Calculated properties

SnIn2S2Te2 (R3m) by optB88-vdW => atomic volume 28.5 Å³ per atom
LiRhGa2 (Fm-3m) by AM05 => formation enthalpy -0.56 eV/atom
ScAl3N4 (R3m) by HSEsol => calculated minimum direct energy gap 4.387 eV
Fe4Pd6ZnAg (I4/mmm) by HSE06 (remark: doubtful: the cell isn't fully relaxed) => formation enthalpy -0.39 eV/atom
LaScAg2F8 (I4/mmm) by HSE06 => calculated band gap 4.77 eV
LaZnSi (I4_1md) by LDA => electronic density of states near the Fermi level (within about 0.2 eV) 0.729 states/eV per atom
CoNiW2As4 (P-3m1) by SevenNet-l3i5 (machine-learned potential) => lowest ω_opt(Γ) (< 0 if imaginary) 71.21 cm-1
Ge4Sn2S4TeSe (Cm), -1.5% biaxial strain in the (001) plane by GGA-PBEsol => unit cell dimension a 20.77 Å, b lattice parameter 3.884 Å, unit-cell edge length c 6.874 Å, theoretical density 5.471 g/cm^3, mean nearest-neighbor separation 2.667 Å, minimum first-shell coordination distance d_min of Ge 2.583 Å